First-principles data

HISS+SOC run on Sr3Bi2O4Te2 [R-3m] finished: calculated band gap = 0.64 eV